formula & space group & case & functional & remark & result \\
\hline
C2H5 adlayer on the Al/Ir-terminated IrAl(110) surface & - & supercell area of 1.02 nm² & rev-vdW-DF2 & - & work function (1.0 per nm²) 4.99 eV; mean Bader charge per adsorbate (1.0 per nm²) -0.17 e; work function (2.0 per nm²) 4.81 eV; mean Bader charge per adsorbate (2.0 per nm²) -0.18 e; work function (2.9 per nm²) 4.66 eV; mean Bader charge per adsorbate (2.9 per nm²) -0.19 e \\
pseudomorphic Co on Ni(100) & - & 2 monolayers & r²SCAN+rVV10 & - & work function 4.52 eV; shortest distance from the first layer to substrate Ni 2.47 Å; Bader charge per atom of the first layer 0.07 e; magnitude of the top layer's Hirshfeld spin moment per atom 1.95 μB; top layer's d-band centre relative to the Fermi level -1.79 eV \\
Cl-adsorbed TiN(100) (θ = 2.8 Cl/nm², initially adsorbate-free surface) & - & 0.71 nm² supercell & RPBE//r²SCAN+rVV10 & - & work function 5.02 eV; change in work function from the unmodified surface 2.39 eV \\
molybdenum (Mo) & Im-3m, no. 229 & suspended 1.71 nm diameter [110]-oriented nanowire, periodic cell containing 65 atoms & PBEsol on rescaled r²SCAN geometries & this method missed its lab check on elements' work functions & work function 4.16 eV \\
WSi2 & I4/mmm & free-standing 0.59 nm thick (101) film, 6 atomic layers, both faces Si-terminated and cut 0.99 Å above the next W layer & r²SCAN & this method missed its lab check on elements' work functions & work function 5.05 eV \\
CuAl2 & I4/mcm & free-standing 0.62 nm diameter [110] nanowire, 18 atoms per repeat, as Al12Cu6 & r²SCAN & this method missed its lab check on elements' work functions; magnetic here, unlike the bulk, perhaps spuriously & work function 4.25 eV \\
CoSi(100) (Co/Si termination) with an N,N'-dimethylacetamidinate adlayer & - & 1.56 nm² cell, Me-amd: N,N'-dimethylacetamidinate & rev-vdW-DF2 & at best metastable in rev-vdW-DF2; a forced packing, past saturation & work function (4.5 per nm²) 2.64 eV; mean Bader charge per adsorbate (4.5 per nm²) -0.73 e \\
initially bare Cu(110), after adsorbing 11.2 N per nm² & - & 0.72 nm² cell & rev-vdW-DF2//r²SCAN+rVV10 & a rebuilt layer, which a real surface needn't reach; r2SCAN+rVV10 missed its lab check on level shifts & work function 4.99 eV; change in work function from the unmodified surface 0.27 eV \\
pseudomorphic Re film on Cu(111) & - & 2-ML overlayer & r²SCAN+rVV10 & - & work function 5.25 eV; shortest distance from the first layer to substrate Cu 2.71 Å; Bader charge per atom of the first layer 0.05 e; magnitude of the top layer's Hirshfeld spin moment per atom 0.00 μB; top layer's d-band centre relative to the Fermi level -1.19 eV \\
osmium (Os) & P63/mmc, no. 194 & suspended 0.96 nm diameter [2-1-10]-oriented nanowire, periodic cell containing 14 atoms & PBEsol on rescaled r²SCAN geometries & this method missed its lab check on elements' work functions & work function 5.05 eV \\
adsorbed CO on the (111) surface of iridium & - & supercell area of 1.03 nm² & rev-vdW-DF2 & at best metastable in rev-vdW-DF2; a forced packing, past saturation & work function (18.4 per nm²) 6.74 eV; mean Bader charge per adsorbate (18.4 per nm²) -0.14 e \\
pseudomorphic Ag on Zr(0001) & - & 3 monolayers & r²SCAN+rVV10 & the slab's magnetism may be an artefact & work function 4.40 eV; shortest distance from the first layer to substrate Zr 2.99 Å; magnitude of the top layer's Hirshfeld spin moment per atom 0.00 μB; top layer's d-band centre relative to the Fermi level -4.09 eV \\
nickel monoaluminide (NiAl) & Pm-3m, no. 221 & self-supporting film (orientation (110), thickness 0.4 nm), thickness of 2 atomic planes & r²SCAN & this method missed its lab check on elements' work functions & work function 4.85 eV \\
pseudomorphic V film on Ti(0001) & - & 2-ML overlayer & r²SCAN+rVV10 & the slab's magnetism may be an artefact & work function 3.73 eV; shortest distance from the first layer to substrate Ti 2.63 Å; magnitude of the top layer's Hirshfeld spin moment per atom 2.20 μB; top layer's d-band centre relative to the Fermi level 0.77 eV \\
pseudomorphic Pt on Al(110) & - & 2 monolayers & r²SCAN+rVV10 & the first layer mixes with or tears the substrate; a form with a torn or sheared substrate is lower & work function 5.15 eV; shortest distance from the first layer to substrate Al 2.46 Å; magnitude of the top layer's Hirshfeld spin moment per atom 0.00 μB; top layer's d-band centre relative to the Fermi level -1.96 eV \\
pseudomorphic W on Ag(100) & - & 1 monolayer & r²SCAN+rVV10 & - & work function 5.42 eV; shortest distance from the first layer to substrate Ag 2.85 Å; Bader charge per atom of the first layer 0.20 e; magnitude of the top layer's Hirshfeld spin moment per atom 0.00 μB; top layer's d-band centre relative to the Fermi level 0.06 eV \\
adlayer of NH on the Si termination of C54-structured TiSi2(111) & - & supercell area of 1.36 nm² & rev-vdW-DF2 & lies above a mixture of thinner and denser layers in rev-vdW-DF2 & work function (6.6 per nm²) 3.31 eV; mean Bader charge per adsorbate (6.6 per nm²) -1.47 e \\
single Mn atom on freestanding 1T-TiS2 monolayer with two S vacancies at nearest sites on opposite faces & - & adsorbed state, 46-atom supercell of the sheet & r²SCAN+rVV10 & - & work function (on the atom's side) 5.07 eV \\
CH3C adlayer on the Si-terminated NiSi2(111) surface & - & supercell area of 1.15 nm² & rev-vdW-DF2 & the surface itself rearranges & work function (6.9 per nm²) 3.95 eV; mean Bader charge per adsorbate (6.9 per nm²) -1.53 e; work function (7.8 per nm²) 3.86 eV; mean Bader charge per adsorbate (7.8 per nm²) -1.54 e; work function (8.7 per nm²) 3.72 eV; mean Bader charge per adsorbate (8.7 per nm²) -1.53 e \\
an adlayer of atomic Si on Ru(10-15) & - & 1.35 nm² cell & rev-vdW-DF2 & - & work function (7.4 per nm²) 4.97 eV; mean Bader charge per adsorbate (7.4 per nm²) 0.30 e; work function (8.9 per nm²) 4.94 eV; mean Bader charge per adsorbate (8.9 per nm²) 0.30 e; work function (11.8 per nm²) 4.99 eV; mean Bader charge per adsorbate (11.8 per nm²) 0.27 e \\
CH2CHCH2 adlayer on the Ni/Si-terminated NiSi(111) surface & - & supercell area of 1.16 nm² & rev-vdW-DF2 & the surface itself rearranges & work function (6.0 per nm²) 4.07 eV; mean Bader charge per adsorbate (6.0 per nm²) -1.07 e; work function (6.9 per nm²) 4.20 eV; mean Bader charge per adsorbate (6.9 per nm²) -0.98 e \\
adlayer of Cp on Si-terminated tetragonal MoSi2(112) & - & supercell area of 1.24 nm² & rev-vdW-DF2 & - & work function (3.2 per nm²) 4.54 eV; mean Bader charge per adsorbate (3.2 per nm²) -0.60 e; work function (4.0 per nm²) 4.58 eV; mean Bader charge per adsorbate (4.0 per nm²) -0.61 e; work function (4.8 per nm²) 4.44 eV; mean Bader charge per adsorbate (4.8 per nm²) -0.61 e \\
single Bi atom on unsupported 1H-phase TaS2 monolayer with one substitutional O at an upper-face S site & - & where the adatom comes to rest from above, 2D periodic sheet model with 48 atoms & rev-vdW-DF2 & - & work function (on the atom's side) 5.22 eV \\
S-adsorbed RuAl(110) (θ = 8.0 S/nm², initially adsorbate-free surface) & - & 1.00 nm² supercell & rev-vdW-DF2//r²SCAN+rVV10 & r2SCAN+rVV10 missed its lab check on level shifts; r2SCAN+rVV10's magnetism here may be an artefact & work function 5.54 eV; change in work function from the unmodified surface 0.61 eV \\
pseudomorphic Os film on Au(100) & - & θ = 1 ML & r²SCAN+rVV10 & - & work function 5.16 eV; shortest distance from the first layer to substrate Au 2.79 Å; Bader charge per atom of the first layer 0.13 e; magnitude of the top layer's Hirshfeld spin moment per atom 2.07 μB; top layer's d-band centre relative to the Fermi level -1.10 eV \\
single Ca atom on freestanding 1H-TaS2 monolayer with an S divacancy formed by removing the top and bottom S atoms of one column & - & adsorbed state, 46-atom supercell of the sheet & rev-vdW-DF2 & - & work function (on the atom's side) 4.87 eV \\
one Y atom adsorbed on suspended graphene with an SW(55-77) defect & - & adsorbed state, 72-atom supercell of the sheet & r²SCAN+rVV10 & the atom heals the defect & work function (on the atom's side) 3.20 eV \\
one Ag atom on free-standing pristine graphene, at 2% biaxial tension & - & where it lands, in a periodic sheet of 72 atoms & r²SCAN+rVV10 & - & work function (on the atom's side) 4.41 eV \\
an adlayer of atomic N on Mo/N-terminated β-Mo2N(001) & - & 1.08 nm² cell & rev-vdW-DF2 & the surface itself rearranges & work function (9.3 per nm²) 6.08 eV; mean Bader charge per adsorbate (9.3 per nm²) -1.14 e \\
silver (Ag) & Fm-3m, no. 225 & self-supporting film (orientation (110), thickness 0.44 nm), thickness of 3 atomic planes & PBEsol on rescaled r²SCAN geometries & this method missed its lab check on elements' work functions & work function 4.41 eV \\
adsorbed CN on the (110) surface of tungsten & - & supercell area of 1.14 nm² & rev-vdW-DF2 & - & work function (3.5 per nm²) 5.08 eV; mean Bader charge per adsorbate (3.5 per nm²) -1.46 e; work function (4.4 per nm²) 5.12 eV; mean Bader charge per adsorbate (4.4 per nm²) -1.41 e; work function (5.3 per nm²) 5.16 eV; mean Bader charge per adsorbate (5.3 per nm²) -1.38 e \\
Rh(111) carrying a 1,3-cyclohexadiene adlayer & - & 1.01 nm² cell, chd: 1,3-cyclohexadiene & rev-vdW-DF2 & at best metastable in rev-vdW-DF2; a forced packing, past saturation & work function (5.0 per nm²) 3.77 eV; mean Bader charge per adsorbate (5.0 per nm²) -0.22 e \\